First-principles data

Formula & Symmetry & System & Theory & Remark & Highest zone-center phonon [cm⁻¹] \\
\hline
orthorhombic Cd$_2$MgS$_2$Te & Imm2, No. 44 & - & PBEsol & without LO-TO splitting & 323 \\
CuLi & Pm-3m & on the lattice of PdLi & SevenNet-0 (machine-learned potential) & without LO-TO splitting & 243 \\